Simulation summary

## acetylacetone (enol) adsorbed on fluorinated monoclinic ZrO2(001), with 7.5 bridging F per nm², not dissociated, surface concentration 0.93E14 cm-2
r2SCAN+rVV10 results
shortest interfacial O-Zr bond, adsorbate O to substrate Zr: 2.24 Å
largest change in O-H bond length on adsorption: -0.036 Å
largest change in C-O bond length on adsorption: 0.021 Å
largest C-C bond length change upon adsorption: -0.017 Å